Calculated properties

At the PBEsol on HSE06 geometries level, an O vacancy (charge 0; 2.2 Å into the amorphous SiO2 from the interface; nearest its centre are Si at 1.3 Å, Si at 1.4 Å and O at 2.2 Å) in a stack of SiO2 on Si(111) (remark: atoms' shifts narrowly missed their lab check; one small model of the interface) shows a defect-induced Si 2p BE shift in the initial-state approximation (one atom, 1.3 Å from the defect center) of -0.20 eV, a defect-induced Si 2p BE shift in the initial-state approximation (one atom, 1.4 Å from the defect center) of -0.27 eV, a defect-induced O 1s BE shift in the initial-state approximation (one atom, 2.2 Å from the defect center) of 0.01 eV, a defect-induced O 1s BE shift in the initial-state approximation (one atom, 2.3 Å from the defect center) of 0.03 eV, a defect-induced O 1s BE shift in the initial-state approximation (one atom, 2.4 Å from the defect center) of -0.03 eV and a defect-induced O 1s BE shift in the initial-state approximation (one atom, 2.5 Å from the defect center) of 0.04 eV.

According to PBEsol on HSE06 geometries, an O vacancy (charge 0; 0.9 Å into the amorphous SiO2 from the interface at the Si face (0001) of 4H-SiC; nearest its centre are Si at 1.4 Å, Si at 1.5 Å and O at 2.4 Å) in a stack of SiO2 (nitrided) on SiC (4H polytype, polar planes) (remark: atoms' shifts narrowly missed their lab check; one small model of the interface) has a defect-induced Si 2p BE shift in the initial-state approximation (one atom, 1.4 Å from the defect center) of -0.09 eV, a defect-induced Si 2p BE shift in the initial-state approximation (one atom, 1.5 Å from the defect center) of -0.18 eV, a defect-induced O 1s BE shift in the initial-state approximation (one atom, 2.4 Å from the defect center) of 0.13 eV, a defect-induced O 1s BE shift in the initial-state approximation (one atom, 2.6 Å from the defect center) of 0.00 eV, a defect-induced N 1s BE shift in the initial-state approximation (one atom, 2.7 Å from the defect center) of -0.02 eV and an initial-state contribution to the defect-induced C 1s binding-energy shift ΔE_B of an individual atom 2.8 Å from the defect center (algebraically lower of 2 distinct shifts at that distance) of 0.02 eV.